Task: estimate the r²SCAN ΔSCF result for an O atom (neighbours Ga at 1.87 Å (which has 5 O), In at 2.05 Å (5 O), In at 2.14 Å (6 O); 1.94 Å from the defect) at an O vacancy (charge +2; the missing O was bonded to 3 In; nearest metals In at 2.3 Å, In at 2.5 Å, In at 2.7 Å, In at 3.2 Å and Ga at 3.5 Å) in non-crystalline InGaZnO$_{4}$ formed by cooling at 270 kelvin per picosecond (remark: not checked against measurements; a learned potential made the glass; without the cell's charged background, about 0.2 eV higher per unit of positive charge).
Answer: E$_{B}$(O 1s) − ⟨E$_{B}$(O 1s, defect-free film)⟩ -0.64 eV